Calculated properties

| formula | system | method | RPA-corrected palladium vacancy formation energy [eV] |
|---|---|---|---|
| CsCl-type MgPd | neutral Pd monovacancy | r²SCAN with the RPA's correction | 1.66 |
| L10 CdPd | neutral Pd monovacancy | r²SCAN with the RPA's correction | 1.50 |